We ran ωB97M-V//ωB97X-D3(BJ) on the breakup of the free negative ion SiHCl$_{2}$Br⁻ into SiCl$_{2}$Br and H⁻ fragments (remark: not checked against measurements) and found that its dissociation energy at 0 K is 3.74 eV.

We ran r2SCAN-D4//ωB97X-D3(BJ) on the gas-phase dissociative ionization e⁻ + Cu(OAc)2 → Cu(OAc)⁺ + OAc + 2 e⁻ (remark: not checked against measurements) and found that its thermochemical threshold energy at 0 K is 11.86 eV.

We ran r2SCAN+rVV10 on BMe3 adsorbed on α-cristobalite SiO2(101) with 4.9 single silanols per nm² (adsorbed without dissociation, 0.61/nm²) (remark: this method missed its lab check) and found that its adsorption energy (negative if bound) is -0.42 eV.

When tricarbonyl(1,3-cyclohexadiene)ruthenium adsorbed on a full inhibitor layer of bis(dimethylamino)dimethylsilane (bound by SiMe2(NMe2)2 → SiC4H12N* + C2H6N*; 1.1 per nm²), less one molecule per cell, on pristine TiN(100) (1.78 nm² surface unit cell, gas-phase pressure of 10 Pa) is calculated with transition-state theory on optB88-vdW//r2SCAN+rVV10 (remark: not checked against measurements; with estimated vibrations), the log10 of the equilibrium fractional coverage by the intact molecule, ignoring reactions (250 °C) is -4.3.

We ran HSE06 hybrid DFT on substitutional Cr in α-Ge (lowest formation energy configuration for each q) (remark: a doubtful electronic state; a charge isn't stable at this strain) and found that its transition level above the valence band top at a hydrostatic volume change of +1.5% (-1/-2) is 0.721 eV, its transition level above the valence band top at -2% biaxial strain in the (001) plane in the most favourable orientation (-1/-2) is 0.755 eV, its transition level above the valence band top at +2% biaxial strain in the (001) plane in the most favourable orientation (-1/-2) is 0.461 eV, its transition level above the valence band top at -1% strain under uniaxial stress along [110] in the most favourable orientation (-1/-2) is 0.686 eV and its transition level above the valence band top at +1% strain under uniaxial stress along [110] in the most favourable orientation (-1/-2) is 0.720 eV.

We ran HISS + transition-state theory with a kT/h prefactor on a Si dangling bond (backed by two C and one N) near the interface of nitrided SiO2 on 4H-SiC(11-20) (0.6 Å into the 4H-SiC from interface 1, total charge 0, reaction: Si-H → bare Si + H on a nearby anion) (remark: one path at one site in one model; the products have a lower arrangement; the same calculation in HSE06 missed its lab check) and found that its log10 of the zero-point-corrected reverse rate per second (at 125 °C) is 3.9 and its log10 of the zero-point-corrected reverse rate per second (at 400 °C) is 7.8.

When a Ga atom (bonded to 4 O; 2.69 Å from the defect) at interstitial H (charge -1; as a hydroxyl; nearest metals Zn at 2.4 Å, Ga at 2.5 Å, Zn at 2.6 Å, Ga at 2.7 Å and Zn at 2.7 Å) in amorphous In-Ga-Zn oxide (In:Ga:Zn = 1:2:1) is calculated with r2SCAN meta-GGA (remark: not checked against measurements; a learned potential made the glass; it may ionize in a larger cell; metals trap two of the electrons, and in HSE06 such forms are almost never as stable as charge +1; without the cell's charged background, about 0.2 eV higher per unit of positive charge; with the core hole its sign may differ), the initial-state Ga 1s binding-energy shift (relative to its element's mean in the defect-free film) is -0.25 eV and the initial-state Ga 1s binding-energy shift (relative to the same atom without the defect) is 0.15 eV.

When a Cl atom (bonded to Si of the surface) of reacted AlMe2Cl (split into CH3Al (on N), CH3 (on Si) and Cl (on Si)) on bare β-Si3N4(10-10) (coverage 0.76 per nm²) is calculated with HSE06 ΔSCF on r2SCAN+rVV10 geometries (remark: its lab check passed, but had no case like this; other products may be lower), the core-level Cl 2p3/2 binding energy (from the vacuum level of the adsorbate-free surface, calibrated to one measured line) is 205.67 eV.

When an In atom (bonded to 5 O; 3.93 Å from the defect) at an O vacancy (charge +2; the missing O was bonded to 3 Ga and 1 Zn; nearest metals Ga at 2.1 Å, Zn at 2.3 Å, Ga at 2.4 Å, Ga at 2.4 Å and Ga at 3.1 Å) in a-InGaZnO$_{4}$ (low density, 5.53 g/cc) is calculated with LAK on r2SCAN geometries (remark: such values missed their lab check, which had only other elements; a learned potential made the glass), the quadrupole coupling C_Q of ¹¹⁵In is 76 MHz.

We ran HSE06+D3(BJ)//r2SCAN+rVV10 on Ta_4 supported on CH$_{3}$-passivated Si(111), every top-layer Si atom capped by a single CH$_{3}$ (unreacted on the surface) (remark: the same calculation in r2SCAN+rVV10 missed its lab check; may include a change of the surface itself; rests on an intact structure that is metastable against reacting with the surface) and found that its energy of the heaped or upright form less the flat-lying form is -1.01 eV.

We ran DFT-LDA on perovskite SrTiO$_{3}$ containing 1 Sr vacancy and 2 interstitial H per 4 formula units (stress-free monoclinic cell (Cm), most stable ordering examined, a ≤ b ≤ c in pseudocubic notation, constant-strain values for one domain at 0 K) (remark: the same calculation in r2SCAN+rVV10 missed its lab check; a very soft mode makes the permittivity uncertain along one axis; functionals disagree over twofold along one direction; the cell is polar, so this may be a frozen ferroelectric's response; omits the quantum motion that keeps real SrTiO3 non-polar) and found that its lowest principal static permittivity is 31.4, its middle principal static permittivity is 32.6 and its highest principal static permittivity is 1260.

When the ligand transfer F* + Hhfac → hfac* + HF, which hands hfac to a top Hf atom (originally bonded to 6 F) on amorphous HfF$_{4}$ (1.39 nm² surface cell) is calculated with HSE06-D3(BJ)//r2SCAN+rVV10 (remark: not checked against measurements; one site of one small amorphous model), the adsorption energy before reaction (negative if bound) is -1.26 eV, the reaction energy (from the separated reactants to the adsorbed products, before desorption) is 0.18 eV and the reaction energy (from the separated reactants to the separated products, in the surface's lowest form found) is -0.61 eV.